Simulation summary

orthorhombic WNpCsO₆ (space group Imma, No. 74) by r2SCAN+U → ΔH_f -2.64 eV/atom
orthorhombic PtLa₅Sb₂ (space group Pbam, No. 55) by r2SCAN+rVV10 → ΔH_f -1.14 eV/atom
orthorhombic Ga₃Pd₅Y₂ (space group Cmc2₁, No. 36) by r2SCAN → ΔH_f -0.84 eV/atom
CuFeCm2O6 (space group P21/c) by r2SCAN+U → ΔH_f -2.44 eV/atom
Ta3NbRu (space group C2/m) by r2SCAN → ΔH_f -0.22 eV/atom
hexagonal AuLa₆Te₂ (space group P6̄2m, No. 189) by r2SCAN+rVV10 → ΔH_f -1.01 eV/atom
cubic CrKCs₂Br₆ (space group Fm3̄m, No. 225) by r2SCAN+U+rVV10 → ΔH_f -1.65 eV/atom
monoclinic AuPdTlCl₆ (space group Cm, No. 8) by r2SCAN+rVV10 → ΔH_f -0.69 eV/atom
monoclinic Al₃Ni₂Eu₂ (space group C2/m, No. 12) by r2SCAN → ΔH_f -0.46 eV/atom
monoclinic Au₂Ba₆O (space group P2₁/c, No. 14) by r2SCAN → ΔH_f -0.95 eV/atom
orthorhombic PuNa₂F₆ (space group Immm, No. 71) by r2SCAN+U → ΔH_f -3.55 eV/atom
orthorhombic InAg₂Ba₆ (space group Immm, No. 71) by r2SCAN → ΔH_f -0.26 eV/atom